* the reaction CH3OH* → CH2OH* + H* on Ir(111) precovered with 1.9 acac per nm², 1.61 nm² cell, acac: acetylacetonate: RPBE//rev-vdW-DF2 reverse barrier height, E_b,rev, from products at infinite separation on the surface 0.69 eV
* surface reaction CH₃OH* → CH₂OH* + H* over Ru(101̄5) at a Me-amd coverage of 2.4 per nm², 1.69 nm² cell, Me-amd: N,N'-dimethylacetamidinate: RPBE//rev-vdW-DF2 reverse barrier height, E_b,rev, from products at infinite separation on the surface 0.75 eV